Within DFT-HSE06, the P 2p3/2 core level of BaCuP2O7 (space group P-1, triclinic) is found to have a binding energy from the valence band top of 130.24 eV.

Within DFT-r2SCAN, the Cu 2p core level of Cu2SiS3 (space group Cmc21, orthorhombic) (reference: copper, in space group 225) is found to have a binding energy from the valence band top of 932.51 eV, a binding energy shift of -0.19 eV, an initial state part of the shift of -1.22 eV and a screening part of the shift of 1.03 eV.

Within DFT-r2SCAN, the Se 3d core level of LaPSe4 (space group P21/m, monoclinic) (reference: 2H-NbSe2, in space group 194) is found to have a binding energy from the valence band top of 53.41 eV, a binding energy shift of 0.31 eV, an initial state part of the shift of -0.48 eV and a screening part of the shift of 0.79 eV.

Within DFT-HSE06, the Ga 2p3/2 core level of MgScGaS4 (space group Pnma, orthorhombic) is found to have a binding energy from the valence band top of 1113.25 eV.

Within DFT-HSE06, the Zr 3d5/2 core level of Rb2ZrF6 (space group P-3m1) is found to have a binding energy from the valence band top of 177.37 eV.

The Ni 2p3/2 core level of orthorhombic Ni4Nb2O9 (space group Pbcn, orthorhombic) was studied in DFT-HSE06, where its binding energy from the valence band top equals 851.36 eV.

The O 1s core level of Ba2CuO3 (space group Immm, orthorhombic) was studied in DFT-HSE06, where its binding energy from the valence band top equals 526.49 eV.

Within DFT-r2SCAN, the Cu 2p core level of 2H-YCuO2 (space group P63/mmc, hexagonal) (reference: copper, in space group 225) is found to have a binding energy from the valence band top of 932.08 eV, a binding energy shift of -0.62 eV, an initial state part of the shift of -1.88 eV and a screening part of the shift of 1.27 eV.